Calculated properties

Formula  Space group  Theory  Remark  Result
SrPt4As6  C2/c, #15  HSE  -  theoretical min. direct gap 0.51 eV; theoretical SOC-corrected band gap 0.50 eV; theoretical smallest direct gap including spin–orbit coupling (SOC) 0.57 eV
Li3NdTb2Se6  C2/m, #12  HSE  4f levels left out  theoretical min. direct gap 2.81 eV
RaGa2Br6  R3  HSE  -  theoretical min. direct gap 4.21 eV; theoretical SOC-corrected band gap 4.17 eV; theoretical smallest direct gap including spin–orbit coupling (SOC) 4.17 eV
AgCdAlF6  P-31c  HSE  -  theoretical min. direct gap 4.07 eV; theoretical SOC-corrected band gap 3.98 eV